Calculated properties

Q: What does r2SCAN+rVV10 give for one Kr atom in porous low-k organosilicate glass (SiCOH) with two methyl groups per three Si atoms (simulated as Si$_{27}$C$_{18}$O$_{45}$H$_{54}$) (at one cell's lowest site, centred 3.05 Å from the nearest atom of the undisturbed glass, closest contact Kr to H 3.11 Å, at rest) (remark: the glass is a bond-switching model)?
A: The highest harmonic vibrational wavenumber of the guest in the rigid glass is 40 cm^-1, the guest harm. vib. freq. (2nd highest, glass fixed) is 30 cm^-1 and the 3rd highest guest harmonic frequency in the frozen-host approximation is 20 cm^-1.

Q: What does r2SCAN+rVV10 give for one Cl2 molecule in BPSG oxide with atomic ratios B/Si = 3/14 and P/Si = 2/14 (simulation cell Si$_{28}$B$_{6}$P$_{4}$O$_{75}$) (at one cell's bottleneck, in a ring of 6 Si, 1 B, 1 P and 8 O atoms, centred 1.83 Å from the nearest atom of the undisturbed glass, closest contact Cl to O 2.69 Å, at the transition state) (remark: the glass is a bond-switching model; a lower path may be missing)?
A: The highest harmonic vibrational wavenumber of the guest in the rigid glass is 550 cm^-1, the guest harm. vib. freq. (2nd highest, glass fixed) is 230 cm^-1, the 3rd highest guest harmonic frequency in the frozen-host approximation is 180 cm^-1, the 4th highest harmonic frequency of the guest (host atoms fixed) is 160 cm^-1 and the 5th highest harmonic frequency of the guest (host atoms fixed) is 100 cm^-1.

Q: What does r2SCAN+rVV10 give for one H2 molecule in a-Ta$_{2}$O$_{5}$ (at one cell's lowest site, centred 3.15 Å from the nearest atom of the undisturbed glass, closest contact H to O 2.85 Å, at rest) (remark: a learned potential made the glass)?
A: The highest harmonic vibrational wavenumber of the guest in the rigid glass is 4330 cm^-1, the guest harm. vib. freq. (2nd highest, glass fixed) is 220 cm^-1, the 3rd highest guest harmonic frequency in the frozen-host approximation is 210 cm^-1 and the 4th highest harmonic frequency of the guest (host atoms fixed) is 130 cm^-1.

Q: What does r2SCAN+rVV10 give for one He atom in amorphous Si4O5N2 (at one cell's lowest site, centred 2.86 Å from the nearest atom of the undisturbed glass, closest contact He to O 2.87 Å, at rest) (remark: a learned potential made the glass)?
A: The highest harmonic vibrational wavenumber of the guest in the rigid glass is 150 cm^-1, the guest harm. vib. freq. (2nd highest, glass fixed) is 110 cm^-1 and the 3rd highest guest harmonic frequency in the frozen-host approximation is 70 cm^-1.

Task: estimate the r2SCAN+rVV10 result for one Ne atom in amorphous SiBCN containing 8 atomic percent hydrogen (modeled as Si$_{28}$B$_{24}$N$_{54}$C$_{8}$H$_{10}$) (at one cell's lowest site, centred 2.57 Å from the nearest atom of the undisturbed glass, closest contact Ne to H 2.58 Å, at rest) (remark: the glass is a bond-switching model).
Answer: highest harmonic vibrational wavenumber of the guest in the rigid glass 100 cm^-1, guest harm. vib. freq. (2nd highest, glass fixed) 70 cm^-1 and 3rd highest guest harmonic frequency in the frozen-host approximation 40 cm^-1

Q: What does r2SCAN+rVV10 give for one CO2 molecule in organosilicate glass (SiCOH) with 25% of the bridging O atoms replaced by CH$_{2}$ (Si$_{32}$C$_{16}$O$_{48}$H$_{32}$ supercell) (at one cell's lowest site, centred 2.9 Å from the nearest atom of the undisturbed glass, closest contact O to H 2.66 Å, at rest) (remark: the glass is a bond-switching model)?
A: The highest harmonic vibrational wavenumber of the guest in the rigid glass is 2410 cm^-1, the guest harm. vib. freq. (2nd highest, glass fixed) is 1350 cm^-1, the 3rd highest guest harmonic frequency in the frozen-host approximation is 650 cm^-1, the 4th highest harmonic frequency of the guest (host atoms fixed) is 630 cm^-1, the 5th highest harmonic frequency of the guest (host atoms fixed) is 100 cm^-1 and the 6th highest harmonic frequency of the guest (host atoms fixed) is 60 cm^-1.

Q: What does r2SCAN+rVV10 give for one CH4 molecule in a-SiO$_{2}$ (at one cell's lowest site, centred 3 Å from the nearest atom of the undisturbed glass, closest contact H to O 2.44 Å, at rest) (remark: a learned potential made the glass)?
A: The highest harmonic vibrational wavenumber of the guest in the rigid glass is 3170 cm^-1, the guest harm. vib. freq. (2nd highest, glass fixed) is 3140 cm^-1, the 3rd highest guest harmonic frequency in the frozen-host approximation is 3120 cm^-1, the 4th highest harmonic frequency of the guest (host atoms fixed) is 3010 cm^-1, the 5th highest harmonic frequency of the guest (host atoms fixed) is 1550 cm^-1 and the 6th highest harmonic frequency of the guest (host atoms fixed) is 1540 cm^-1.

Q: What does r2SCAN+rVV10 give for one N2 molecule in a-Si$_{3}$N$_{4}$ (at one cell's lowest site, centred 2.16 Å from the nearest atom of the undisturbed glass, closest contact N to N 2.33 Å, at rest) (remark: a learned potential made the glass; for the intact gas, which may also react with the glass)?
A: The highest harmonic vibrational wavenumber of the guest in the rigid glass is 2390 cm^-1, the guest harm. vib. freq. (2nd highest, glass fixed) is 410 cm^-1, the 3rd highest guest harmonic frequency in the frozen-host approximation is 360 cm^-1, the 4th highest harmonic frequency of the guest (host atoms fixed) is 280 cm^-1, the 5th highest harmonic frequency of the guest (host atoms fixed) is 250 cm^-1 and the 6th highest harmonic frequency of the guest (host atoms fixed) is 160 cm^-1.

Q: What does r2SCAN+rVV10 give for one Xe atom in Si$_{30}$C$_{10}$O$_{55}$H$_{30}$ model of organosilicate glass (SiCOH) with a methyl-to-silicon ratio of 1:3 (at one cell's lowest site, centred 3.25 Å from the nearest atom of the undisturbed glass, closest contact Xe to H 3.30 Å, at rest) (remark: the glass is a bond-switching model)?
A: The highest harmonic vibrational wavenumber of the guest in the rigid glass is 40 cm^-1, the guest harm. vib. freq. (2nd highest, glass fixed) is 30 cm^-1 and the 3rd highest guest harmonic frequency in the frozen-host approximation is 30 cm^-1.

Task: estimate the r2SCAN+rVV10 result for one H2 molecule in phosphosilicate glass with one P to eight Si (modelled as Si32P4O74) (at one cell's lowest site, centred 2.94 Å from the nearest atom of the undisturbed glass, closest contact H to O 2.75 Å, at rest) (remark: the glass is a bond-switching model).
Answer: highest harmonic vibrational wavenumber of the guest in the rigid glass 4340 cm^-1, guest harm. vib. freq. (2nd highest, glass fixed) 400 cm^-1, 3rd highest guest harmonic frequency in the frozen-host approximation 320 cm^-1, 4th highest harmonic frequency of the guest (host atoms fixed) 270 cm^-1, 5th highest harmonic frequency of the guest (host atoms fixed) 180 cm^-1 and 6th highest harmonic frequency of the guest (host atoms fixed) 140 cm^-1

Q: What does r2SCAN+rVV10 give for one triplet O2 molecule in a-Al$_{2}$SiO$_{5}$ (at one cell's bottleneck, in a ring of 3 Al, 3 Si and 6 O atoms, centred 1.58 Å from the nearest atom of the undisturbed glass, closest contact O to O 2.38 Å, at the transition state) (remark: a learned potential made the glass; bonds of the glass change; the search can miss sites where the gas takes an electron or reacts)?
A: The highest harmonic vibrational wavenumber of the guest in the rigid glass is 1540 cm^-1, the guest harm. vib. freq. (2nd highest, glass fixed) is 330 cm^-1, the 3rd highest guest harmonic frequency in the frozen-host approximation is 300 cm^-1, the 4th highest harmonic frequency of the guest (host atoms fixed) is 270 cm^-1 and the 5th highest harmonic frequency of the guest (host atoms fixed) is 260 cm^-1.

Task: estimate the r2SCAN+rVV10 result for one He atom in a-TiO$_{2}$ (at one cell's lowest site, centred 2.32 Å from the nearest atom of the undisturbed glass, closest contact He to O 2.40 Å, at rest) (remark: a learned potential made the glass).
Answer: highest harmonic vibrational wavenumber of the guest in the rigid glass 350 cm^-1, guest harm. vib. freq. (2nd highest, glass fixed) 280 cm^-1 and 3rd highest guest harmonic frequency in the frozen-host approximation 190 cm^-1

Q: What does r2SCAN+rVV10 give for one He atom in amorphous hydrogenated carbon (a-C:H) containing 36 at.% hydrogen (C$_{96}$H$_{54}$ model) (at one cell's lowest site, centred 2.92 Å from the nearest atom of the undisturbed glass, closest contact He to H 2.92 Å, at rest) (remark: the glass is a bond-switching model)?
A: The highest harmonic vibrational wavenumber of the guest in the rigid glass is 70 cm^-1.

Task: estimate the r2SCAN+rVV10 result for one NH3 molecule in a-SiO$_{2}$ with OH:Si = 1:6 (Si$_{36}$O$_{75}$H$_{6}$ cell) (at one cell's bottleneck, centred 0.6 Å from the nearest atom of the undisturbed glass, closest contact H to O 2.01 Å, at the transition state) (remark: the glass is a bond-switching model; what the saddle joins is unconfirmed; the barrier is only a lower bound for its path; a lower path may be missing).
Answer: highest harmonic vibrational wavenumber of the guest in the rigid glass 3480 cm^-1, guest harm. vib. freq. (2nd highest, glass fixed) 3470 cm^-1, 3rd highest guest harmonic frequency in the frozen-host approximation 3380 cm^-1, 4th highest harmonic frequency of the guest (host atoms fixed) 1670 cm^-1, 5th highest harmonic frequency of the guest (host atoms fixed) 1630 cm^-1 and 6th highest harmonic frequency of the guest (host atoms fixed) 1320 cm^-1

Task: estimate the r2SCAN+rVV10 result for one NH3 molecule in hydrogenated amorphous SiCN with 39 atomic percent hydrogen (simulated as Si$_{36}$N$_{22}$C$_{28}$H$_{54}$) (at one cell's lowest site, centred 2 Å from the nearest atom of the undisturbed glass, closest contact N to H 1.91 Å, at rest) (remark: the glass is a bond-switching model).
Answer: 7th highest harmonic frequency of the guest (host atoms fixed) 460 cm^-1, 8th highest harmonic frequency of the guest (host atoms fixed) 400 cm^-1, 9th highest harmonic frequency of the guest (host atoms fixed) 280 cm^-1, 10th highest harmonic frequency of the guest (host atoms fixed) 200 cm^-1, 11th highest harmonic frequency of the guest (host atoms fixed) 150 cm^-1 and 12th highest harmonic frequency of the guest (host atoms fixed) 110 cm^-1

Q: What does r2SCAN+rVV10 give for one CO2 molecule in carbon-doped oxide (SiCOH) with one CH3 per Si (amorphous Si$_{22}$C$_{22}$O$_{33}$H$_{66}$ model) (at one cell's lowest site, centred 2.34 Å from the nearest atom of the undisturbed glass, closest contact O to H 2.45 Å, at rest) (remark: the glass is a bond-switching model)?
A: The 7th highest harmonic frequency of the guest (host atoms fixed) is 90 cm^-1, the 8th highest harmonic frequency of the guest (host atoms fixed) is 70 cm^-1 and the 9th highest harmonic frequency of the guest (host atoms fixed) is 40 cm^-1.